Computed values

When Pt₉As₈ (Fm3̄m) is calculated with r2SCAN+rVV10, the ΔEf is -0.31 eV atom⁻¹. When BeGa₂Si₂O₈(100) surface (I4₁/acd) is calculated with DFT-r2SCAN, the E_vac − E_VBM is 7.88 eV. We ran r2SCAN+rVV10 on Mg₄Zn₂As₂Te₃(101) surface (I4̄m2) and found that its surface energy σ is 0.50 J m⁻². When Cs₂Ba₄Ag₂Au₂₁ (C2/m) is calculated with r2SCAN+rVV10, the mean atomic volume is 23.9 Å3/atom. When La₄Ir₃ (I4̄3d) (face: (1 0 0)) is calculated with r2SCAN+rVV10, the mean specific surface energy of the Wulff polyhedron is 1.16 J m⁻², the degree of flatness of the equilibrium particle shape is 1, the equilibrium crystal shape (ECS) elongation is 1, the Wadell sphericity of the Wulff polyhedron is 0.97, the energy of formation of a 5 nm nanocrystal is -0.494 eV atom⁻¹ and the area fraction of {100} facets in the Wulff shape is 16 %. We ran DFT-r2SCAN on Tl₂Ba₂₁F₄₈ (Immm) and found that its mean atomic volume is 19.4 Å3/atom. We ran DFT-r2SCAN on Cd₂As₂Te (P222₁) and found that its net magnetic moment μ is 0.00 μB/atom. We ran DFT-r2SCAN on He in an interstitial position (Heᵢ) in Y₅Ni₈Cu₄ (Imm2) and found that its M_tot(host cell + one He atom) − M_tot(host cell) is 0.00 Bohr magnetons. When VNiB (Cmcm) is calculated with DFT-r2SCAN, the net magnetic moment μ is 0.00 μB/atom. When SrCaFe2O5 (P212121) is calculated with DFT-HSE06, the computed direct gap Eg^dir is 3.32 eV. When AuZn3 (Pm-3n) is calculated with DFT-r2SCAN, the shear modulus G is 33 GPa and the Young's modulus is 89 GPa. When Co₃Ir (C2/m) is calculated with DFT-r2SCAN, the compression modulus is 221 GPa. When Ni₈Zn₃GeSi₁₂ (I4̄m2) is calculated with DFT-r2SCAN, the shear modulus G is 58 GPa and the Young's modulus is 156 GPa. When PbIn₁₆Se₇S₁₆(111̄) surface (Cm) is calculated with DFT-r2SCAN (remark: perhaps lowered by a distortion), the surface energy σ is 0.36 J m⁻². We ran r2SCAN+rVV10 on NaIn₂SbN₄ (Pmn2₁) and found that its shear modulus G is 46 GPa and its Young's modulus is 121 GPa. We ran the study of adsorption in HSE06+D4 (starting from r2SCAN+rVV10's structures) on HgGa₂Se₂(0001) surface (R3̄m) and found that its HSE06-D4 adsorption energy of CO is -0.17 eV.